DFT results

Calculations on the reaction [C2H2N3]* + HfCp(NMe2)3 → NMe2* + [C2H2N3]Hf(C5H5)(NMe2)2* (HfCp(NMe2)3 = (cyclopentadienyl)tris(dimethylamido)hafnium) at a full inhibitor layer of 1,2,4-triazole (bound by triazole + OH* → C2H2N3* + H2O; 4.2 per nm²) on non-crystalline HfO2 with 6.7 surface OH groups per square nanometer (1.19 nm² surface unit cell) with optB88-vdW//r2SCAN+rVV10 (remark: not checked against measurements; an unconfirmed saddle; one patch of a glass that a learned potential made) yield a transition-state energy (relative to the separated reactants) of 0.77 eV and an activation barrier (from the adsorbed state) of 1.94 eV.
Calculations on the reaction Mo(NtBu)2(NMe2)* + H2 → MoH(NtBu)2* + HNMe2 on β-Si3N4(0001) with 6.0 OH and 6.0 NH per nm², carrying the product of O-H* + Mo(NtBu)2(NMe2)2 → O-Mo(NtBu)2(NMe2)* + HNMe2 (1.50 nm² surface unit cell) with r2SCAN+rVV10 (remark: not checked against measurements; the adsorbed and transition states count from slightly different forms of the surface; the precursor's own reaction is doubtful; the reference surface relaxed to a lower form; the slab has a lower form) yield an activation barrier (from the adsorbed state) of 1.41 eV.